Simulation summary

r2SCAN+rVV10//rev-vdW-DF2 predicts that the reaction SiHCl$_3$* → SiHCl$_2$* + Cl* on Si-terminated CoSi$_2$(111) precovered with 0.7 iPr-dad per nm² (1.49 nm² cell, iPr-dad: 1,4-diisopropyl-1,4-diazabutadiene) (remark: the same calculation in rev-vdW-DF2 missed its lab check on clean surfaces' barriers) has an activation barrier from the adsorbed reactant of 0.79 eV, a reverse activation barrier from the separately adsorbed products of 1.89 eV and an energy of the transition state relative to the gas-phase reactant of 0.29 eV.
hybrid DFT (HSE06) predicts that the Li–F complex (Li$_{\mathrm{Ga}}$–F$_{\mathrm{O}}$) in β-Ga$_2$O$_3$ (C2/m) (charge +1, spin 1, on the Ga site with 4 O at a mean 1.84 Å and the O site with 3 Ga at a mean 1.91 Å, about Cs symmetry, nucleus: Ga with 6 O at 1.93 to 2.07 Å, 2.01 Å from the atom with the most spin, mean of 2 alike) has a net spin on the atom (in its Voronoi cell) of -0.006 electrons, a net s spin on the atom (in its PAW sphere) of -0.003 electrons and a net p spin on the atom (in its PAW sphere) of -0.006 electrons.
r2SCAN+rVV10 gives the reaction O-Al(iBu)2* → O-AlH(iBu)* + Me2C=CH2 (β-hydride elimination; following O-H* + Al(iBu)3 → O-Al(iBu)2* + isobutane; the grafted Al is bonded to one O and one OH of the surface) on low-cristobalite SiO$_2$(101) carrying 4.9 single (Q³) SiOH groups per 100 Å² (computational cell spanning 1.63 nm^2) a zero-point correction to the activation barrier of -0.16 eV and a zero-point correction to the reaction energy (to the separated products) of -0.21 eV.
PBEsol on HSE06 geometries gives Bi on Si's site in β-Si3N4 (P63/m) (charge 0, spin 1/2, about Cs symmetry, nucleus: N with 2 Si at 1.68 to 1.69 Å and 1 Bi at 2.09 Å, 3.48 Å from the atom with the most spin) (remark: this charge is never the stable one) an isotropic ¹⁴N hyperfine coupling a of 32.3 MHz, an axial ¹⁴N hyperfine coupling b (A∥ = a + 2b) of 7.50 MHz, a quadrupole coupling eQVzz/h of ¹⁴N of -2.46 MHz and a net spin on the atom (in its Voronoi cell) of 0.139 electrons.
rev-vdW-DF2 predicts that an ordered monolayer of the thiol C6HF5S (R-SH → RS* + ½ H2, R = pentafluorophenyl) on unmodified TiN (100) surface (3.2 × 10¹⁴ molecules/cm², 2 per cell) (remark: not checked against measurements) has a reaction energy per molecule (from the uncoated surface and the gas, negative if favourable) of -1.64 eV, a reaction energy per area (from the uncoated surface and the gas, negative if favourable) of -5.2 eV/nm² and a work function of the uncoated surface of 3.18 eV.
transition-state theory on r2SCAN+rVV10 with PBEsol's prefactor gives a single Ti atom adsorbed at an A-type, square-microfaceted step of Rh(111) (remark: this method missed its lab check on barriers; the slab's magnetism may be an artefact) a rate per path of descending the step by a hop (25 °C) of 1.1 s⁻¹, a rate per path of descending the step by a hop (100 °C) of 340 s⁻¹, a rate per path of descending the step by a hop (250 °C) of 230000 s⁻¹ and a rate per path of descending the step by a hop (400 °C) of 8.6e+06 s⁻¹.
PBEsol on r2SCAN geometries predicts that Fe on W's site at the coherent twin boundary on (112) in W (Im-3m) (remark: not checked against measurements) has a segregation energy (on the site nearest the fault plane, negative if bound) of 0.045 eV and a segregation energy (on the lowest site near the fault, negative if bound) of -0.339 eV.
DFT-PBEsol predicts that Mg_3 adsorbed on a 2D h-BN monolayer (no reaction with the surface) (remark: the same calculation in r2SCAN+rVV10 missed its lab check) has an energy of the heaped or upright form less the flat-lying form of 0.08 eV.
r2SCAN on HSE06 geometries predicts that Bi on In's site in bixbyite In2O3 (Ia-3) (charge +1, spin 1/2, on the In site with 6 O at a mean 2.19 Å, about C2 symmetry, nucleus: In with 6 O at 2.11 to 2.26 Å, 3.44 Å from the atom with the most spin, mean of 2 alike) has a quadrupole coupling eQVzz/h of ¹¹⁵In of 148 MHz and a net spin on the atom (in its Voronoi cell) of -0.001 electrons.
PBEsol ΔSCF on r2SCAN+rVV10 geometries predicts that a Hf atom (in C6H19HfN3; bonded to 3 N, and to 3 O of the surface) of reacted Hf(NMe2)4 (split into C6H19HfN3 (with H from the slab, on Hf and O) and C2H7N (with H from the slab, with no bond to the surface)) on hydroxylated m-HfO$_2$($\bar{1}$11) surface with terminal OH, bridging OH and H$_2$O coverages of 2.3, 2.3 and 2.3 nm⁻² (adsorbate coverage of 0.76 per nm²) (remark: its lab check passed, but had no case like this; other products may be lower; less sure for a transition metal in a compound) has a core-level Hf 4f7/2 binding-energy shift (relative to the substrate's own line) of -0.08 eV.
HSE06 ΔSCF on r2SCAN+rVV10 geometries predicts that a surface Si atom (bonded to 3 Si, and to C of the adsorbate; 0.3 Å above the adsorbate-free surface's top heavy atom) beside reacted AlMe2Cl (split into CH3AlCl (on Si) and CH3 (on Si)) on bare Si(111), with adatoms and rest atoms (2×2) (adsorbate coverage of 0.65 per nm²) (remark: its lab check passed, but had no case like this; the real surface's full reconstruction is left out; other products may be lower) has a core-level Si 2p3/2 binding energy (from the vacuum level of the adsorbate-free surface, calibrated to one measured line) of 104.54 eV and a core-level Si 2p3/2 binding-energy shift (relative to the substrate's own line) of 0.44 eV.
rev-vdW-DF2 predicts that the reaction Ru(CH2CHCHCH2)(PhEt)* → Ru(CH2CHCHCH2)* + PhEt* on Ru(10-15) precovered with 1.2 PhEt per nm² (1.69 nm² cell, PhEt: ethylbenzene) (remark: the barrier may be too high, as the path starts above the reactants' lowest state; the saddle has no imaginary mode on a rigid slab) has a Ru-C distance in the transition state (breaking bond) of 2.27 Å, a net Bader charge on the adsorbate in the transition state of -0.65 e and a zero-point correction to the forward barrier of 0.06 eV.
DFT-PBEsol predicts that W randomly substituted for Al in Al1 Ru1 (Pm$\bar{3}$m) (concentration 12% on the aluminum sublattice, 6.1 per 100 sites overall) has a density of states at the Fermi level of 0.65 states/(eV atom).
B2GP-PLYP-D3(BJ)//ωB97X-D3(BJ) predicts that the gas-phase dissociation Mg(OH)(acac) → Mg(OH) + acac (acac: acetylacetonato) (remark: not checked against measurements) has a bond dissociation energy at 0 K of 5.25 eV.
DD-r2SCAN predicts that N on O's site next to Y on Hf's site in HfSiO4 (I41/amd) (in its lowest form at each charge) (remark: the pair may not be bound; not checked against measurements) has a transition level above valence band (0/-1) of 2.79 eV, a pressure coefficient of the transition level's height above the valence band (0/-1) of 1 meV/GPa and a pressure coefficient of the transition level's depth below the conduction band (0/-1) of 23 meV/GPa.
r2SCAN+rVV10 predicts that the reaction Si-N + H2 → Si-H + H-N of one molecule with one Si-N bond in Si$_4$O$_5$N$_2$ (amorphous) (one representative 1.73 Å bond, attacked Si coordinated by 2 O and 2 N, leaving N by 3 Si at 131° and 131° to that bond) (remark: a learned potential made the glass; the attacked bond doesn't fully break) has a calculated gap of the cell at Γ (in the product) of 4.05 eV.
DFT (r2SCAN) gives K1 O3 Ta1 (Pm$\bar{3}$m) (cubic perovskite, uniaxial tension along [110], lateral stresses relaxed) (remark: run without spin, though a magnetic state lies lower at the highest stress; past the first instability in r2SCAN) a transverse strain (along [001], at 15% tensile strain) of -1.5 %, a transverse strain (along [001], at 17.5% tensile strain) of -1.7 %, a transverse strain (along [001], at 20% tensile strain) of -1.9 %, a transverse strain (along [001], at 22.5% tensile strain) of -2.1 %, a transverse strain (along [001], at 25% tensile strain) of -2.3 % and a transverse strain (along [001], at 27.5% tensile strain) of -2.4 %.
DFT-PBEsol predicts that a perfect crystal of fcc Cu (uniaxial tensile strain perpendicular to (335) at 0 K, no Poisson contraction or shear, minimal cell precluding slip, positive in tension) has a normal stress (at 18% strain) of 23.8 GPa, a normal stress (at 21% strain) of 24.5 GPa, a normal stress (at 24% strain) of 24.6 GPa, a normal stress (at 24.75% strain) of 24.5 GPa, a normal stress (at 25.5% strain) of 24.5 GPa and a normal stress (at 27% strain) of 24.3 GPa.
HSE06 ΔSCF on r2SCAN+rVV10 geometries gives an N atom (in C6H18HfN3; bonded to 2 C and Hf; one of 3 alike) of the adsorbed product of the step Hf(NMe2)4 → Hf(NMe2)3* + NMe2* on clean InAs(110) slab (adsorbate coverage of 0.64 per nm²) (remark: not checked against measurements; the product may have lower forms) a core-level N 1s binding-energy shift (relative to N bonded to 2 C and Hf in gaseous Hf(NMe2)4) of -0.20 eV.
HSE06-D3(BJ) on r2SCAN+rVV10 geometries predicts that a bilayer of GaSe-type Ga2SSe (S-Ga-Ga-Se from the bottom) midway between AbbA BccB and AbbA CaaC stacking (atomic planes listed from the bottom, A/B/C for anions and a/b/c for cations) (remark: not checked against measurements) has an electrostatic potential step (vacuum above minus below) of 428.3 mV.
rev-vdW-DF2 predicts that Cl on PtSi(011) (b < a < c), Si-terminated and precovered with 7.6 Pt adatoms/nm² (periodic surface cell of 1.58 square nanometres) (remark: the surface itself rearranges; the layer has a lower arrangement that the search missed) has a net Bader charge on the adsorbate of -0.71 e, a work function change on adsorption of 0.04 eV and a highest harmonic wavenumber of the adsorbate of 337 cm-1.
HISS + transition-state theory with r2SCAN prefactors predicts that low-density amorphous InGaZnO$_4$ (mass density 5.24 g/cm³) containing an O_i defect (site mean) (remark: a learned potential made the glass; not checked against measurements; it may sooner change its charge at some sites; a lower hop is often missed) has a log10 of the lowest-barrier hop's rate per second (charge -2, the spare oxide ion moves on, at 100 °C) of -0.6, a log10 of the lowest-barrier hop's rate per second (charge -2, the spare oxide ion moves on, at 250 °C) of 3.2 and a log10 of the lowest-barrier hop's rate per second (charge -2, the spare oxide ion moves on, at 400 °C) of 5.3.
r2SCAN+rVV10 gives (210) slab of antipolar orthorhombic ZrO$_2$ (space group 61, Pbca) (long axis a, water at μ = -1.5 eV w.r.t. the isolated H2O energy at 0 K, minimum-energy termination found) (remark: this method missed its lab check) a surface energy of 1.60 J/m².
DFT (r2SCAN) predicts that substitutional Ag on the Y site in rhombohedral YOF (R$\bar{3}$m) (remark: the spin is unsure) has a unpaired electrons (charge +2) of 0.0, a unpaired electrons (charge -1) of 1, a unpaired electrons (charge -2) of 0.0 and a local moment on the Ag atom (charge -1, in its PAW sphere) of 0.40 μB.